First-principles data

Task: estimate the rev-vdW-DF2 result for the band of the torsion of OH bonded to Si (one mode per cell) at the reacting site before the step Hf-O-H* + InMe3 → Hf-O-InMe2* + CH4 (earlier: HfCl4 binds at O-H and loses Cl as HCl, then H2O replaces the grafted group's Cl with OH, releasing HCl (three times)) on SiO$_2$(101) (α-cristobalite, 4.9 single silanols/nm²) (cell area 1.6 nm²) (remark: such values missed their lab check in r2SCAN+rVV10).
Answer: harmonic wavenumber 798 cm-1